DFT results

Compound & System & Theory & Remark & Lost infrared intensity, normalised to one cell and quoted for a single line of matching height [km/mol] \\
\hline
hydrogen-terminated silicon (100)-(2×1) with one hydrogen atom at each end of every dimer & loss peak (mostly the Si-H stretch of SiH bonded to three Si) in the infrared difference spectrum (after less before, reacting groups only, field normal to the surface, 20 cm-1 line width) of the step Si-H* + Hf(NEtMe)4 → Si-NEtMe* + HfH(NEtMe)3, supercell cross-section 1.2 nm² & r2SCAN+rVV10 & not checked against measurements; this method's intensities are noisy on Si and Ge, and weak ones by twofold or more; the product may have lower forms & 17 \\